{"formula": "the gas-phase reaction BHBr2 → BHBr + Br", "xc": "CCSD(T)//PBE0-D3(BJ)", "remark": "not checked against measurements", "molar reaction enthalpy at 298 K [kJ/mol]": 427.2}
{"formula": "the gas-phase reaction TiEt4 + HF → TiEt3F + C2H6", "xc": "PBE0-D3(BJ)", "remark": "not checked against measurements", "enthalpy change of the reaction at 298 K [kJ/mol]": -230.9, "ΔS of reaction at T = 298 K and p = 1 bar [J/(mol K)]": -7}
{"formula": "gas-phase ligand-exchange reaction SiHCl3 + TiCl4 → SiCl4 + TiHCl3", "xc": "ωB97M-V//ωB97X-D3(BJ)", "remark": "not checked against measurements", "ΔH of reaction at 298 K [kJ/mol]": 72.1, "Δ_rG(100 °C, 1 bar) [kJ/mol]": 71.4, "Δ_rG(200 °C, 1 bar) [kJ/mol]": 71.1, "Δ_rG(300 °C, 1 bar) [kJ/mol]": 70.8, "Δ_rG(400 °C, 1 bar) [kJ/mol]": 70.3}
{"formula": "gas-phase reaction MoOBr3 → MoOBr2 + Br", "xc": "ωB97M(2)//PBE0-D3(BJ)", "remark": "not checked against measurements", "molar reaction enthalpy at 298 K [kJ/mol]": 271.5}
{"formula": "gas-phase reaction Hf(CH3)2Cp2 + SiH3OH → Hf(OSiH3)(CH3)2Cp + CpH", "case": "second reactant: a molecular model of a lone silanol, in its smallest model; surface modeled: silica", "xc": "PBE0-D3(BJ)//ωB97X-D3(BJ)", "remark": "not checked against measurements", "ΔH of reaction at 298 K [kJ/mol]": -4.6}
{"formula": "the gas-phase reaction Si(NMe2)3(NEt2) → Si(NHEt)(NMe2)3 + C2H4", "xc": "ωB97M-V//PBE0-D3(BJ)", "remark": "not checked against measurements", "enthalpy change of the reaction at 298 K [kJ/mol]": 75.7, "ΔG (298 K, 1 bar) [kJ/mol]": 24, "ΔG (500 K, 1 bar) [kJ/mol]": -12, "ΔG (700 K, 1 bar) [kJ/mol]": -47}
{"formula": "gas-phase protolysis Ru(C2H5)Cp(CO)2 + N2H4 → Ru(NH2NH)Cp(CO)2 + C2H6", "xc": "PW6B95-D3(BJ)//ωB97X-D3(BJ)", "remark": "the same calculation in ωB97M-V missed its lab check on transition metals' reaction enthalpies", "ΔH of reaction at 298 K [kJ/mol]": 4.0}
{"formula": "the gas-phase abstraction Mo(PhEt)2 + H → Mo(cyclo[C(CH2CH2)CHCHCHCHCH])(PhEt) + H2", "case": "PhEt: ethylbenzene", "xc": "ωB97M-V//ωB97X-D3(BJ)", "remark": "this method missed its lab check on transition metals' reaction enthalpies", "ΔH of reaction at 298 K [kJ/mol]": -7.6, "Δ_rG(100 °C, 1 bar) [kJ/mol]": -19.4, "Δ_rG(200 °C, 1 bar) [kJ/mol]": -23.2, "Δ_rG(300 °C, 1 bar) [kJ/mol]": -27.2, "Δ_rG(400 °C, 1 bar) [kJ/mol]": -31.3}
{"formula": "gas-phase reaction InF3 + H2O → InF2(OH) + HF", "xc": "ωB97M(2)//PBE0-D3(BJ)", "remark": "not checked against measurements", "enthalpy change of the reaction at 298 K [kJ/mol]": 18.4}
{"formula": "the gas-phase reaction SiH3(NMe2) + HF → SiH2F(NMe2) + H2", "xc": "ωB97M(2)//PBE0-D3(BJ)", "enthalpy change of the reaction at 298 K [kJ/mol]": -143.7}
{"formula": "gas-phase reaction ZnMe(iBu) → ZnHMe + Me2C=CH2", "xc": "PBE0-D3(BJ)", "remark": "not checked against measurements", "enthalpy change of the reaction at 298 K [kJ/mol]": 95.6, "ΔS of reaction at T = 298 K and p = 1 bar [J/(mol K)]": 142}
{"formula": "the gas-phase reaction ZnH(OH) → Zn + H2O", "xc": "r2SCAN-D4//PBE0-D3(BJ)", "remark": "not checked against measurements", "enthalpy change of the reaction at 298 K [kJ/mol]": 49.5}
{"formula": "the gas-phase ligand exchange WCl6 + SiH(CH3)3 → WHCl5 + SiCl(CH3)3", "xc": "r2SCAN-D4//ωB97X-D3(BJ)", "remark": "not checked against measurements", "ΔH of reaction at 298 K [kJ/mol]": -13.2}
{"formula": "the gas-phase reaction Si(OCH3)3(CH2CH2CH3) + cyclo[OSiH2OSiH2] → Si(OCH3)2(CH2CH2CH3)(OSiH2OSiH2OCH3)", "case": "second reactant: a molecular model of a siloxane ring of two Si; surface modeled: silica", "xc": "PW6B95-D3(BJ)//ωB97X-D3(BJ)", "remark": "not checked against measurements", "ΔH of reaction at 298 K [kJ/mol]": -157.0}
{"formula": "the gas-phase reaction Ru(acac)2(CO)2 → Ru(acac)(CO)2 + acac", "case": "acac: acetylacetonate", "xc": "r2SCAN+rVV10//PBE0-D3(BJ)", "remark": "not checked against measurements", "molar reaction enthalpy at 298 K [kJ/mol]": 321.7}
{"formula": "gas-phase reaction tmeda → CH3N(CH3)CHCH2 + HN(CH3)2", "case": "tmeda: tetramethylethylenediamine", "xc": "ωB97M-V//PBE0-D3(BJ)", "remark": "not checked against measurements", "molar reaction enthalpy at 298 K [kJ/mol]": 51.6}